Simulation summary

clean Mo(110), surface Mo atom (bonded to H and 10 Mo, and to C of the adsorbate; level with the adsorbate-free surface's top heavy atom) beside intact adsorbed (benzene)(1,3-cyclohexadiene)ruthenium, adsorbate coverage of 0.89 per nm²
functional: r²SCAN+rVV10
remark: partly dissociated, with a bond stretched by over 18%
bond length Mo-H: 2.10 Å
shortest bond length Mo-Mo: 2.64 Å
longest bond length Mo-Mo: 3.17 Å
bond length Mo-C (to the adsorbate): 2.33 Å